HSE06 gives the yttrium indium bismuth oxide Y2InBiO7 [Ama2, no. 40] a calculated band gap of 2.8 eV.

HSE06 predicts that BaPdAs2 [Cmcm] has a calculated band gap of 0.0 eV.

PBEsol predicts that MgS [P63mc] has a calculated band gap of 3.3 eV.

HSE06 predicts that MgSn intermetallic [Pm-3m, no. 221] (in the unit cell of InSn) has a calculated band gap of 0.0 eV.

HSEsol predicts that MnPdNi10 intermetallic [C2/m, no. 12] has a calculated band gap of 0.0 eV.

PBEsol predicts that the hafnium vanadium sulfide HfV2S4 [Imma, no. 74] has a calculated band gap of 0.0 eV.

HSE06 predicts that Al3Co4Si4 [I-43m] (on the lattice of Mg3Co4Si4) has a calculated band gap of 0.0 eV.

AM05 predicts that SrCaNI [P-3m1] has a calculated band gap of 2.2 eV.